[transition-state theory on ωB97M-V//r2SCAN+rVV10] H/Si(110) surface, H-covered everywhere but the reaction site, reaction SnH3* → SnH* + H2(g) (elimination from an adsorbed fragment; the group's H leaves with one of its own H atoms) at two bonded surface atoms (Ge-SnH3 and Ge-H), 1.25 nm² slab cell (remark: not checked against measurements; a higher saddle may lie on the way; the surface rearranged as it relaxed): base-10 logarithm of the barrier-crossing rate constant in s⁻¹ at 400 °C = 1.6, base-10 logarithm of the barrier-crossing rate constant in s⁻¹ at 600 °C = 4.2, base-10 logarithm of the barrier-crossing rate constant in s⁻¹ at 800 °C = 5.9, base-10 logarithm of the barrier-crossing rate constant in s⁻¹ at 1000 °C = 7.0
[r2SCAN] amorphous In-Ga-Zn oxide (In:Ga:Zn = 1:2:1), O atom (bonded to 2 In and 2 Ga; to 1 In and 2 Ga without the defect; 2.58 Å from the defect) at interstitial H (charge -1; as H on metal; nearest metals Ga at 1.6 Å, Ga at 2.4 Å, Ga at 2.7 Å, Ga at 2.8 Å and Zn at 3.4 Å) (remark: such values missed their lab check; a learned potential made the glass; usually not the lowest form at this charge): ¹⁷O C_Q = -3.70 MHz, η (EFG) = 0.42
[HSE06-D3(BJ)//r2SCAN+rVV10 with a CCSD(T) cluster correction] α-cristobalite SiO2(101) with 4.9 single silanols per nm², reaction O-MoCl4* + HCOOH → O-MoCl3(O2CH)* + HCl (co-reactant's ligand exchange; following O-H* + MoCl5 → O-MoCl4* + HCl; the grafted Mo is bonded to one O of the surface), 1.63 nm² cell (remark: not checked against measurements): energy of adsorption before reaction, with negative values for bound states = -0.88 eV, energy of the adsorbed products relative to the separated reactants, before desorption = -0.17 eV
[harmonic transition-state theory on r2SCAN+rVV10//rev-vdW-DF2] ligand dissociation Zn(C2H5)(acac)* → acac* + Zn(C2H5)* on the (111) facet of Rh, acac: acetylacetonate (remark: the same calculation in rev-vdW-DF2 missed its lab check on barriers; the slab's lower magnetic state isn't used): 200 °C forward rate constant, log10(k/s⁻¹) = 9.0, 300 °C forward rate constant, log10(k/s⁻¹) = 9.7, 400 °C forward rate constant, log10(k/s⁻¹) = 10.2, common logarithm of the rate constant of the back reaction in s⁻¹ per site, at 300 °C and unit coverages = 10.9, reactive sticking coefficient at 300 °C (log10) = 0.0
[CCSD(T)//ωB97X-D3(BJ)] gaseous Pt(CO)2(NH3), name: amminedicarbonylplatinum (remark: not checked against measurements): vertical ionization potential = 8.41 eV, ionization energy (adiabatic) = 7.42 eV, adiabatic electron affinity for forming the anion as weakly bound fragments = 0.69 eV, negative-ion vertical detachment energy (ion made up of loosely held fragments) = 1.11 eV
[HSE06 ΔSCF on r2SCAN geometries] amorphous In-Ga-Zn oxide (In:Ga:Zn = 1:1:2), Zn atom (with a share of the trapped electrons; neighbours O at 1.94, 1.99 and 1.99 Å; nearest metal In at 2.53 Å; 4.38 Å from the defect) at interstitial H (charge -1; as a hydroxyl; nearest metals Zn at 2.6 Å, Zn at 2.6 Å, Ga at 2.6 Å, Ga at 2.6 Å and In at 2.9 Å) (remark: not checked against measurements; a learned potential made the glass; metals trap two of the electrons, and in HSE06 such forms are almost never as stable as charge +1; includes a lasting rearrangement of the glass; without the cell's charged background, about 0.2 eV higher per unit of positive charge): Zn 2p chemical shift in binding energy, referenced to the average of all Zn sites in the defect-free film = 0.20 eV
[TASK on r2SCAN geometries] GaAs (F-43m) with Sn on 6.25% of the Ga sites (1.4×10²¹ cm⁻³), periodic array of neutral dopants, at the undoped r2SCAN lattice, no spin-orbit coupling (remark: the same calculation in HSE06 missed its lab check; the mass is rough, as the band is strongly mixed; the sampled k-points may miss some valleys): m*_opt (electrons) = 0.248 m₀, unscreened free-carrier plasma energy = 2.76 eV
[PBE0-D3(BJ)//ωB97X-D3(BJ)] gas-phase ion-pair formation e⁻ + PdCl2(PMe3) → PdCl2⁻ + PMe3⁺ + e⁻ (remark: not checked against measurements): thermochemical reaction threshold ΔE(0 K) = 6.73 eV
[harmonic transition-state theory on rev-vdW-DF2] Ti(CH3)2* dissociation into Ti(CH2)(CH3)* and H* on the Si-terminated C49-TiSi2(021) surface (a < c < b) (remark: this method missed its lab check on barriers; a bond is so stretched that an adsorbate may be little more than its pieces; the barrier may be far too high, as the path may not begin at the reactant's lowest pose): 200 °C forward rate constant, log10(k/s⁻¹) = 7.3, 300 °C forward rate constant, log10(k/s⁻¹) = 8.3, 400 °C forward rate constant, log10(k/s⁻¹) = 9.1
[binary-encounter-Bethe (BEB) theory on Hartree-Fock orbitals with an ωB97M-V threshold] gaseous Sn(O)Me2, name: dimethyloxotin (remark: not checked against measurements): ⟨σ_ion v⟩ for Maxwellian electrons at kT_e = 2 eV = 5.6e-16 m³/s, ⟨σ_ion v⟩ for Maxwellian electrons at kT_e = 3 eV = 3.5e-15 m³/s, ⟨σ_ion v⟩ for Maxwellian electrons at kT_e = 5 eV = 1.9e-14 m³/s, ⟨σ_ion v⟩ for Maxwellian electrons at kT_e = 10 eV = 8.9e-14 m³/s
[DD-RSH-CAM] rhombohedral germanium telluride, substitutional Cl on the Te site (remark: this method missed its lab check): most positive thermodynamically stable charge state = 1 e, lowest stable charge state q = 0.00 e
[ωB97M-V//ωB97X-D3(BJ)] gaseous SnH3(NEt2), name: (diethylamido)trihydridotin (remark: the ion is at best metastable): Sn 5p character of the excess-electron orbital in the relaxed anion = 40 %, N 2p character of the excess-electron orbital in the relaxed anion = 19 %, H 1s character of the excess-electron orbital in the relaxed anion = 17 %, Sn 5s character of the excess-electron orbital in the relaxed anion = 15 %, fraction of the relaxed anion's excess-electron orbital outside the occupied free-atom shells = 4 %, rms radius of the added electron's orbital at the anion equilibrium geometry = 2.3 angstrom
[ωB97M-V with measured sublimation enthalpies] reaction RuOF4(g) + SiH(CH3)3(g) → Ru(s) + SiF4(g) + CO(g) + 2 H2(g) + 2 CH3(g) (remark: this method missed its lab check): enthalpy change of the reaction at 298 K = -5.56 eV
[RPBE//rev-vdW-DF2] Rh(CH3CH(CH2)CH3)F3 adsorbed on Al/Rh-terminated RhAl(110) (remark: the same calculation in rev-vdW-DF2 missed its lab check): formation energy relative to Rh(s), CH4(g), HF(g) and H2(g) = 2.99 eV
[r2SCAN ΔSCF on r2SCAN+rVV10 geometries] clean (110)-oriented NiAl surface, O atom (bonded to 2 Al and Ni of the surface; one of 3 alike) of reacted O3 (split into 3 × O (on Al and Ni)), adsorbate coverage of 1.08 per nm² (remark: not checked against measurements; other products may be lower): O 1s core-level shift vs. O-bonded O in gaseous O3 (adsorbate-free surface work function added to the binding energy) = -7.35 eV, O 1s core-level shift in the initial-state approximation (referenced to O bonded to O in gas-phase O3, with the pre-adsorption work function added) = -3.03 eV, final-state relaxation contribution to the O 1s chemical shift referenced to O bonded to O in the free O3 molecule with the pre-adsorption surface work function added = -4.32 eV
[r2SCAN] amorphous indium-zinc oxide (1:3 In:Zn), Zn atom (neighbours O at 1.91, 1.94 and 1.96 Å; nearest metal Zn at 2.97 Å; 2.37 Å from the defect) at an O vacancy (charge +1; the missing O was bonded to 4 Zn; nearest metals Zn at 1.9 Å, Zn at 2.1 Å, Zn at 2.3 Å, Zn at 2.4 Å and Zn at 3.4 Å) (remark: not checked against measurements; a learned potential made the glass; the structure isn't a minimum in HSE06; it may ionize in a larger cell; the isotropic part lacks core polarization; this form is never the stable one in HSE06): isotropic HFCC of ⁶⁷Zn = 19.7 MHz, smallest-magnitude principal value of the ⁶⁷Zn hyperfine tensor = 17.2 MHz, ⁶⁷Zn hyperfine principal value (intermediate in magnitude) = 17.9 MHz, zinc-67 principal hyperfine parameter A of largest magnitude = 24.1 MHz
[harmonic transition-state theory on rev-vdW-DF2] CuCl* + H* → Cu* + HCl* on Cu(111) (remark: this method missed its lab check on barriers; only an estimate, as no saddle converged): log10 k_fwd (s⁻¹ per site, unit coverages) at 200 °C = 1.8, log10 k_fwd (s⁻¹ per site, unit coverages) at 300 °C = 4.1, log10 k_fwd (s⁻¹ per site, unit coverages) at 400 °C = 5.6, common logarithm of the rate constant of the back reaction in s⁻¹ per site, at 300 °C and unit coverages = 12.4
[r2SCAN+rVV10] HCHO adsorbed on amorphous Al2O3 with 7.2 OH per nm², coverage 0.90 per nm², intact (remark: one small patch, and a learned potential made the glass; the surface is metastable, as it has a lower form; at best metastable, as a reacted form is lower in r2SCAN+rVV10): energy cost of deforming the surface to its adsorbed geometry = 0.37 eV, adsorbate contribution to the deformation energy = 0.03 eV, adsorbate-surface interaction energy E_int at the adsorbed geometry = -1.33 eV, nonlocal vdW term of the adsorption energy = -0.15 eV, ZPE change on adsorption = 0.09 eV, harmonic wavenumber of the highest-frequency adsorbate mode = 3084 1/cm
[DD-r2SCAN] monoclinic gallium(III) oxide, O self-interstitial, lowest formation energy configuration for each q (remark: not checked against measurements): lowest eigenvalue of the elastic dipole tensor in charge state -2, with the Fermi level at the VBM (positive for lattice expansion) = -2.7 eV, middle eigenvalue of the elastic dipole tensor, charge state -2, EF at the valence band maximum (positive for lattice expansion) = 18.5 eV, largest principal value of the elastic dipole tensor in charge state -2 with the Fermi level at the VBM (positive for lattice expansion) = 23.5 eV
[PBE0-D3(BJ)//ωB97X-D3(BJ)] gas-phase AlH2⁺ production via e⁻ + AlH2(OH) → AlH2⁺ + OH + 2e⁻ (remark: not checked against measurements): thermochemical reaction threshold ΔE(0 K) = 12.51 eV
[HISS] V_O near the SiO2/Si3N4 interface, layer: amorphous SiO2, distance from interface 2: 2.6 Å, bonded atoms: 2 Si (remark: one site in one model; a metastable level in HSE06; the same calculation in HSE06 missed its lab check): +1/0 CTL referenced to the VBM of amorphous Si3N4 = 0.56 eV
[ωB97M-V//ωB97X-D3(BJ)] gaseous CH2CFCF2 (remark: not checked against measurements): adiabatic electron affinity EA_ad = 1.18 eV
[LAK on r2SCAN geometries] amorphous InGaZnO4, O atom (bonded to 1 In, 1 Ga and 2 Zn; 3.55 Å from the defect) at an O vacancy holding one H (charge +1; as H on metal; the missing O was bonded to 1 In and 3 Ga; nearest metals Ga at 2.0 Å, Ga at 2.3 Å, Ga at 2.4 Å, In at 2.5 Å and Ga at 3.7 Å) (remark: such values missed their lab check; a learned potential made the glass): ¹⁷O C_Q = 3.42 MHz
[r2SCAN] hexagonal molybdenum phosphide (P-6m2), freestanding NW (wire axis ∥ [10-10], D = 0.44 nm), 6 atoms per unit cell, composition Mo3P3, T = 300 K, transport along the wire axis (remark: not checked against measurements; partly reconstructed from the ideal cut; magnetic here, unlike the bulk, perhaps spuriously; another spin state competes): ballistic Landauer conductance at μ − EF = -0.2 eV = 0.738 G₀, ballistic Landauer conductance at μ − EF = -0.1 eV = 0.989 G₀, ballistic Landauer conductance at μ − EF = +0.1 eV = 0.809 G₀, ballistic Landauer conductance at μ − EF = +0.2 eV = 0.705 G₀